Relaxed structures from a DFT study of these cases:
- solid Mg(C2H12B2N)2(dme) (C2H12B2N has SMILES [BH3-][N+]([BH3-])(C)C); molecular crystal
- gaseous Mg(C2H12B2N)2(dme) (C2H12B2N has SMILES [BH3-][N+]([BH3-])(C)C)

They can include metastable forms, forms that only their symmetry keeps from distorting, and reference structures, such as a clean host or a free molecule. Many lattices were held, and may come from another functional.

The crystal (MgB4C8H34N2O2), relaxed in rev-vdW-DF2 with the lattice free:
{"group": "C2/c", "cell": {"a": 22.141, "b": 13.458, "c": 14.579, "beta": 125.04}, "sites": [["B", "8f", 0.121, 0.4273, 0.1221], ["B", "8f", 0.1344, 0.0379, 0.6008], ["B", "8f", 0.1418, 0.371, 0.307], ["B", "8f", 0.1788, 0.0563, 0.9943], ["C", "8f", 0.0137, 0.3815, 0.1284], ["C", "8f", 0.0442, 0.0432, 0.916], ["C", "8f", 0.0947, 0.2511, 0.1467], ["C", "8f", 0.1075, 0.1032, 0.4181], ["C", "8f", 0.1462, 0.3369, 0.8891], ["C", "8f", 0.1789, 0.2661, 0.7719], ["C", "8f", 0.183, 0.2939, 0.6755], ["C", "8f", 0.2419, 0.4087, 0.6253], ["H", "8f", 0.0002, 0.0024, 0.0931], ["H", "8f", 0.0086, 0.3301, 0.3394], ["H", "8f", 0.0111, 0.4578, 0.1528], ["H", "8f", 0.0195, 0.3776, 0.4637], ["H", "8f", 0.0307, 0.0624, 0.8328], ["H", "8f", 0.0495, 0.1117, 0.9609], ["H", "8f", 0.0584, 0.2414, 0.0551], ["H", "8f", 0.0617, 0.1484, 0.4051], ["H", "8f", 0.0766, 0.2012, 0.1865], ["H", "8f", 0.0876, 0.4149, 0.0214], ["H", "8f", 0.0957, 0.107, 0.5928], ["H", "8f", 0.0968, 0.0838, 0.3365], ["H", "8f", 0.1024, 0.2809, 0.8591], ["H", "8f", 0.111, 0.487, 0.6403], ["H", "8f", 0.1223, 0.319, 0.354], ["H", "8f", 0.1268, 0.0358, 0.1417], ["H", "8f", 0.128, 0.3136, 0.6002], ["H", "8f", 0.1292, 0.4075, 0.9052], ["H", "8f", 0.1356, 0.4592, 0.3244], ["H", "8f", 0.1368, 0.208, 0.7459], ["H", "8f", 0.1514, 0.2317, 0.1766], ["H", "8f", 0.1587, 0.1466, 0.4668], ["H", "8f", 0.1623, 0.0875, 0.904], ["H", "8f", 0.1873, 0.4099, 0.1687], ["H", "8f", 0.1888, 0.431, 0.5482], ["H", "8f", 0.1908, 0.1246, 0.0584], ["H", "8f", 0.1972, 0.3101, 0.9666], ["H", "8f", 0.1994, 0.0678, 0.6603], ["H", "8f", 0.2059, 0.232, 0.6551], ["H", "8f", 0.206, 0.3522, 0.3419], ["H", "8f", 0.2195, 0.0286, 0.3409], ["H", "8f", 0.2327, 0.2386, 0.8442], ["H", "8f", 0.2337, 0.0023, 0.0321], ["H", "8f", 0.2346, 0.1542, 0.3928], ["Mg", "8f", 0.2149, 0.4831, 0.8019], ["N", "8f", 0.0916, 0.3559, 0.1751], ["N", "8f", 0.1154, 0.0112, 0.4806], ["O", "8f", 0.1588, 0.3551, 0.8039], ["O", "8f", 0.2312, 0.3791, 0.7103]]}

A free molecule (4 B, 8 C, 34 H, 1 Mg, 2 N and 2 O atoms), relaxed in rev-vdW-DF2:
51
pbc="F F F"
H 2.817 0.88 0.075
H 2.621 2.156 -1.491
H -2.105 -0.989 3.542
H -2.377 0.17 2.19
H -1.063 0.484 3.378
H 3.367 -2.426 0.269
H 2.759 -1.227 -0.925
H 1.987 -2.855 -0.823
H -0.145 -2.41 3.425
H 0.91 -0.957 3.242
H 2.023 -2.894 2.183
H 0.555 -3.251 1.198
H 2.116 4.118 1.844
H 3.248 3.784 0.48
H 3.047 2.586 1.796
H 0.214 4.419 0.365
H -0.085 3.217 -0.931
H 1.381 4.243 -0.999
H -1.787 -1.672 -4.133
H -1.037 -0.117 -3.651
H -2.819 -0.23 -3.802
H -3.021 -2.971 -2.487
H -4.075 -1.54 -2.184
H -3.215 -2.33 -0.825
H 0.091 2.695 2.345
H 1.036 0.969 1.901
H -1.179 0.867 -1.412
H -3.18 0.744 -1.419
H 0.269 -1.084 -1.777
H -0.421 -2.878 -2.319
H 1.127 0.95 -1.056
H -0.558 1.634 0.814
H -2.151 -0.227 -0.005
H -0.787 -2.214 -0.458
O -0.737 -1.034 1.97
O 1.56 -1.492 0.71
B 2.068 1.599 -0.558
C -1.623 -0.295 2.835
C 2.475 -2.046 -0.256
C 0.302 -1.706 2.701
C 1.139 -2.452 1.691
C 2.531 3.338 1.187
C 0.69 3.709 -0.329
C -1.906 -0.772 -3.51
C -3.15 -2.057 -1.886
N 1.435 2.677 0.436
N -1.987 -1.158 -2.079
B 0.456 1.952 1.451
B -2.149 0.147 -1.182
B -0.651 -1.896 -1.638
Mg -0.014 -0.159 0.107
